DFT results

| crystal | space group | system | functional | remark | result |
|---|---|---|---|---|---|
| α-cristobalite SiO2(101) with 4.9 single silanols per nm² | - | band of the Si-C stretch of CH2 bonded to C and Si (mixed with the symmetric Si-O stretch of O bonded to two Si; skeletal bend at Si bonded to C, two Cl and O; one mode per cell) at the reacting site after the step O-H* + Si(nPr)Cl3 → O-Si(nPr)Cl2* + HCl, 1.6 nm² cell | rev-vdW-DF2 | such values missed their lab check in r2SCAN+rVV10; the product may have lower forms | harmonic wavenumber 762 cm-1 |
| anatase TiO₂ (I41/amd) doped with Ce on 6.25% of the Ti sites (1.8×10²¹ cm⁻³) | - | periodically repeated neutral dopants, lattice constants fixed at the undoped r2SCAN values, no SOC | TASK on r²SCAN geometries | not checked against measurements | number of free carriers per dopant in the host's bands 0.00 |
| GaP (F-43m) with Te replacing 3.12% of the P atoms (7.7×10²⁰ cm⁻³) | - | periodically repeated neutral dopants, lattice constants fixed at the undoped r2SCAN values, no SOC | r2SCAN meta-GGA | not checked against measurements; the sampled k-points may miss some valleys | Fermi level above the conduction band edge 0.218 eV |
| gas-phase dissociative ionization e⁻ + Zr(NCO)(NMe2)3 → Zr(NMe2)3 + NCO⁺ + 2 e⁻ | - | - | B2GP-PLYP-D3(BJ)//ωB97X-D3(BJ) | not checked against measurements | thermochemical threshold energy at 0 K 17.37 eV |
| h-boron nitride | - | defect pair of Si incorporated on the B sublattice and Be incorporated on the B sublattice (SiB–BeB), at the measured lattice, charge -1, spin 1/2, about C1 symmetry, nucleus: Be with 3 N at 1.54 to 1.58 Å, part of the defect, 2.51 Å from the atom with the most spin | PBEsol on HSE06 geometries | this charge is never the stable one | isotropic ⁹Be hyperfine coupling a 0.22 MHz; axial ⁹Be hyperfine coupling b (A∥ = a + 2b) -0.41 MHz; quadrupole coupling eQVzz/h of ⁹Be 2.36 MHz; net spin on the atom (in its Voronoi cell) 0.005 electrons |
| rhombohedral ordered PbZr₀.₅Ti₀.₅O₃ | R3m, #160 | Au in an interstitial position (Auᵢ) | r²SCAN with HSE06 band edges | a lower state may be missing; spin-orbit coupling matters here, and is left out; less sure for a partly filled d or f shell; the host's gap is unsure | transition level above valence band (+3/+1) 1.51 eV; transition level below conduction band (+3/+1) 2.37 eV; transition level above valence band (+1/-1) 2.71 eV; transition level below conduction band (+1/-1) 1.17 eV |
| HfO2 | Pca21 | Lu on Hf's site, charge 0, spin 1/2, about C1 symmetry, nucleus: Hf with 7 O at 2.03 to 2.24 Å, 2.24 Å from the atom with the most spin | DD-PBE0 on HSE06 geometries | a lower, rearranged state exists; the defect's images may have set the spin's place; the electron may be partly the host's own; the isotropic part lacks core polarization | isotropic ¹⁷⁷Hf hyperfine coupling a -7.63 MHz; axial ¹⁷⁷Hf hyperfine coupling b (A∥ = a + 2b) 0.41 MHz |
| amorphous phase of In-Ga-Zn-O with 2:3:1 cation stoichiometry | - | O atom (neighbours Ga at 1.86 Å (which has 5 O), Zn at 2.03 Å (5 O), In at 2.10 Å (6 O); 2.85 Å from the defect) at interstitial H (charge -1; as H on metal; nearest metals Zn at 1.7 Å, Zn at 2.0 Å, In at 2.4 Å, In at 2.8 Å and Ga at 3.6 Å) | r²SCAN ΔSCF | not checked against measurements; a learned potential made the glass; usually not the lowest form at this charge; includes a lasting rearrangement of the glass; without the cell's charged background, about 0.2 eV higher per unit of positive charge | core-level O 1s binding-energy shift (relative to its element's mean in the defect-free film) -1.13 eV |
| WSi2 | I4/mmm | C trapped at a vacancy of W, C next to 5 Si, including the vacancy's formation, C taken from CH4 with release of H2, removed W referred to the pure element | RPBE on rescaled r²SCAN geometries | not checked against measurements; vacancy energies converge slowly with the cell's size in this crystal | solution energy (without zero-point energy) 6.98 eV; solution energy (with zero-point energy from r2SCAN) 6.45 eV |
| HBr on the (321) surface of molybdenum precovered with 6.3 bromine atoms per nm² | - | simulation cell of 1.11 nm² in the surface plane | optB88-vdW//rev-vdW-DF2 | the same calculation in rev-vdW-DF2 missed its lab check on clean surfaces; it binds differently on the clean surface | change in adsorption energy from the clean surface (positive if weaker) 0.35 eV |
| interstitial B near the interface of amorphous Al2O3 on amorphous InGa3Zn2O8 | - | 1.4 Å into the amorphous InGa3Zn2O8 from interface 2, bonded to 4 O at charge +3, bonded to 1 Ga + 2 O at charge +1 | HISS | one site in one model; one charge is only metastable; the glass itself may hold the carrier; includes a wider rearrangement of the stack; the defect moves or rebonds away from this site; not converged with the cell's size; an unsure charge correction; its depth differs with its charge; the same calculation in HSE06 missed its lab check | transition level above valence band of amorphous InGa3Zn2O8 (+3/+1) 4.06 eV |
| 4-cation-layer (0001) free-standing slab of La₂O₃ in the hexagonal P-3m1 phase | - | Miller indices referred to a 3.9 × 3.9 × 6.1 Å cell, 2×2 surface cell, 1 NH₃ adsorbed per 53 Å² cell on each surface | HSE06 on r²SCAN+rVV10 geometries | not checked against measurements; sensitive to the arrangement of H; the k-mesh can miss a band edge | electron affinity (from the bulk band edge, mean of both faces) -0.21 eV |